Formula, Case, Functional, Remark, Minimum Ni–Al bond length [Å], Maximum bond distance r_max(Ni–Al) [Å], min. Ni-Ni bond distance [Å], Maximum Ni–Ni bond length [Å], Interatomic distance of the Ni-C bond (substrate to adsorbate) [Å]
clean NiAl(110) surface, "surface Ni atom (bonded to 6 Al and 4 Ni, and to C of the adsorbate; 0.1 Å below the adsorbate-free surface's top heavy atom) beside reacted acetic acid (split into C2H3O (on Al and Ni) and OH (on Al and Ni)), adsorbate coverage of 1.08 per nm²", r2SCAN+rVV10, other products may be lower, 2.42, 2.65, 2.77, 2.97, 1.85